{"formula": "cobalt carbide Co₅C₈", "sg": "No. 216", "xc": "optB88-vdW", "highest spin magnetic moment among all atomic sites [μB]": 0.001}
{"formula": "rubidium copper indium fluoride Rb₂CuInF₆", "sg": "No. 225", "xc": "PBEsol", "average volume per atom [Å3/atom]": 15.6}